crystal & symmetry & case & functional & remark & result \\
\hline
F2HNa & P63/mmc & - & r2SCAN & - & total (electronic + ionic) dielectric constant 5.2 \\
AlSiCN & P3m1 & - & HSE06+BSE & - & real part of the complex refractive index at 589 nm with excitonic effects 2.519 \\
LiCuInAlTeS3 & P1 & - & vdW-DF2 & doubtful & hole effective mass mh* harmonically averaged over directions 0.595 m0 \\
ordered Cs0.5Na0.5MgAs0.5P0.5 & Imm2 & - & r2SCAN & - & hole effective mass mh* harmonically averaged over directions 0.693 m0; highest phonon frequency at q = 0 for the cell used in the calculation 370.1 cm⁻¹; formation energy referenced to the P4mm phases of CsNaMg2P2 and CsNaMg2As2 0.990 meV/atom \\
AlAs2In2N & P3m1 & - & HSE06 & - & atomic volume 22.0 Å³/atom \\
BeCaS4Zn2 & P3m1 & - & PET-OMat-S (machine-learned potential) & - & lowest zone-centre optic mode frequency (negative when imaginary) 24.88 cm⁻¹ \\
AgInSSe & I212121 & - & HSE06 & - & atomic volume 26.4 Å³/atom \\
NaBaLaI6 & P3 & - & PBEsol & - & formation energy per atom -1.77 eV atom⁻¹ \\
Au9LiNi2 & P-3m1 & on the lattice of LiPd2Au9 & HSE06 & doubtful: the average over energy may be far from the value at the Fermi level itself, and can even change the other way & DOS within ~0.4 eV of EF 0.345 states/eV per atom \\
Ag3GaIn2Pd3Pt3 & Cmm2 & - & BEEF-vdW & - & DOS within ~0.4 eV of EF 0.318 states/eV per atom; formation energy referenced to the P4mm phases of PtPdAgGa and PtPdAgIn 18.18 meV/atom \\
AlMg & P4/mmm & - & PBEsol & - & lowest zone-centre optic mode frequency (negative when imaginary) 204.1 cm⁻¹ \\
HfO10Ta2W & P4mm & - & LDA & doubtful & hole effective mass mh* harmonically averaged over directions 0.603 m0 \\
AsMgPSi & I212121 & - & PBEsol & - & formation energy per atom -0.35 eV atom⁻¹ \\
ordered HgS0.25Se0.75 & Cm & - & HSE06 & - & computed band gap Eg 0.00 eV \\
Mo2NbV & F-43m & - & PET-OMAD-S (machine-learned potential) & - & lowest zone-centre optic mode frequency (negative when imaginary) 206.4 cm⁻¹ \\
N3Ta2V & P-62c & - & LAK & - & DOS within ~0.4 eV of EF 0.215 states/eV per atom \\
Ba2CaSe3 & P-3m1 & - & SevenNet-l3i5 (machine-learned potential) & - & atomic volume 33.6 Å³/atom \\
Ni3Au3Ag2 & Fmm2 & - & AM05 & doubtful & DOS within ~0.4 eV of EF 1.200 states/eV per atom; electron spin polarization in an energy window around EF -33.68 %; maximum local spin moment 0.330 Bohr magnetons \\
CuLa3Se7Si & P63 & - & HSE06 & - & formation energy per atom -1.67 eV atom⁻¹ \\
BiRbSTe & R3m & - & PBEsol & without LO-TO splitting & maximum zone-center phonon frequency (no LO-TO splitting) 205 cm⁻¹ \\
CuGaNi2 & I-4m2 & - & BEEF-vdW & - & atomic volume 12.0 Å³/atom \\
BaGa2Se4 & I4/m & - & MACE-MPA-0 (machine-learned potential) & - & bulk modulus K 20 GPa \\
CsRb2Ir3S6 & Cm & -2% biaxial strain in the (001) plane & r2SCAN & - & lowest zone-centre optic mode frequency (negative when imaginary) 69.98 cm⁻¹ \\
C2O2Rb & C2/m & - & HSE06+BSE & - & EB of the lowest-lying direct exciton 3.016 eV \\